compound & space group & system & functional & remark & highest Γ-point phonon frequency [1/cm] \\
\hline
CaSnTe₂ & P4/mmm, tetragonal & - & SevenNet-l3i5 (machine-learned potential) & without LO-TO splitting & 147 \\
CN₂NbRu₂ & Amm2, orthorhombic & - & DFT (PBEsol) & without LO-TO splitting & 604 \\
Al₃As₂Sb & P3m1, trigonal & - & DFT-LDA & without LO-TO splitting & 373 \\
As₂C₂Ti₃Zr & P3m1, trigonal & - & PET-OMat-S (machine-learned potential) & without LO-TO splitting & 554 \\
O₆ScTaZr & P4₂nm, tetragonal & +2.4% biaxial strain parallel to (001), zero out-of-plane strain & HSE06 hybrid DFT & without LO-TO splitting & 794 \\
AlMg₂Zn₃ & R3̄m, rhombohedral & +1.6% biaxial strain parallel to (0001), zero out-of-plane strain & HSE06 hybrid DFT & without LO-TO splitting & 320 \\
NiAlGe & F-43m & at 12 GPa & HSE06 hybrid DFT & without LO-TO splitting & 334 \\
Cd₂InO₆Sb & R3, rhombohedral & - & PET-OMat-S (machine-learned potential) & without LO-TO splitting & 653 \\
CsLiMnTe₂ & I4̄m2, tetragonal & - & SevenNet-0 (machine-learned potential) & not the ground state; without LO-TO splitting & 261 \\
LiSn₂Y & I4/mmm, tetragonal & - & PET-OMat-S (machine-learned potential) & without LO-TO splitting & 274 \\
HfO₈PbZr₂ & I4̄2m, tetragonal & - & DFT (PBEsol) & without LO-TO splitting & 668 \\
Li₂O₄RhY & P2/m, monoclinic & fixed Li₂ScRhO₄ cell & DFT (PBEsol) & without LO-TO splitting & 588 \\
Al₃As₂P & I4̄m2, tetragonal & - & PBEsol+D3(BJ) & without LO-TO splitting & 435 \\
Al₃As₂AuSe₂ & P4̄m2, tetragonal & - & SevenNet-0 (machine-learned potential) & without LO-TO splitting & 334 \\
AlCo₂V & Fm3̄m, cubic & - & DFT (PBEsol) & without LO-TO splitting & 362 \\
CsLuSTe & R3m, rhombohedral & - & DFT (PBEsol) & without LO-TO splitting & 222 \\